Computed values

## rock-salt PbSe (Fm-3m), Er on Pb's site
DD-RSH-CAM results
closest erbium–selenium distance, charge state +1: 2.88 Å
displacement of Er from the lattice site in charge state +1: 0.00 Å